{"formula": "lanthanum lead tantalum oxide LaPb2TaO6", "sg": "Pmm2", "xc": "DFT (PBEsol)", "remark": "doubtful", "hole eff. mass (directional harmonic avg.) [m_e]": 0.977}
{"formula": "potassium tantalate (KTaO3)", "sg": "Pm-3m", "case": "uniaxial [111] strain of -4.5%", "xc": "DFT (PBEsol)", "remark": "doubtful", "hole eff. mass (directional harmonic avg.) [m_e]": 1.493}
{"formula": "YSc4InN6", "sg": "Cm", "xc": "AM05", "hole eff. mass (directional harmonic avg.) [m_e]": 0.403}
{"formula": "MgPb2TeO6", "sg": "Fm-3m", "case": "-0.75% biaxial strain in the (001) plane", "xc": "DFT (PBEsol)", "remark": "doubtful", "hole eff. mass (directional harmonic avg.) [m_e]": 0.633}
{"formula": "SnBr2", "sg": "Pnma", "case": "-2.4% biaxial strain in the (001) plane", "xc": "rev-vdW-DF2", "hole eff. mass (directional harmonic avg.) [m_e]": 1.414, "energy difference ΔE with respect to the unstrained lattice [meV per atom]": 2.902, "mean in-plane normal stress in the tension-positive convention [GPa]": -0.578}
{"formula": "Sn3Ge3Si6N16", "sg": "P1", "case": "-0.75% (010) biaxial strain", "xc": "DFT (r2SCAN)", "remark": "doubtful", "hole eff. mass (directional harmonic avg.) [m_e]": 1.659}
{"formula": "cubic zinc selenide", "case": "+2.4% (001) biaxial strain", "xc": "DFT (r2SCAN)", "hole eff. mass (directional harmonic avg.) [m_e]": 0.286, "energy difference ΔE with respect to the unstrained lattice [meV per atom]": 5.784, "mean in-plane normal stress in the tension-positive convention [GPa]": 1.831, "experiment": "unstrained ZnSe (zincblende, F-43m): hole mass = 0.6 m_e"}
{"formula": "Cd3ZnSSe3", "sg": "Cm", "xc": "DFT (PBE)", "hole eff. mass (directional harmonic avg.) [m_e]": 0.199}